First-principles data

Within r2SCAN meta-GGA, the (10-11) surface of CaNi12B6 (R-3m) (ending in half a plane of Ca over 2 Ni) is found to have an isotropic part of the surface stress tensor (positive for tension) of 1.9 N/m.
Within r2SCAN with HSE06 band edges, As_{i} in cristobalite-type boron arsenate (growth conditions giving the lowest defect formation energy) is found to have a defect formation energy at the valence band maximum (q = +5) of -3.95 eV, a defect formation energy at the valence band maximum (q = +4) of -3.00 eV, a defect formation energy at the valence band maximum (q = +3) of -3.60 eV, a defect formation energy at the valence band maximum (q = +2) of -1.01 eV, a defect formation energy at the valence band maximum (q = +1) of 1.04 eV and a defect formation energy at the valence band maximum (q = 0) of 4.45 eV.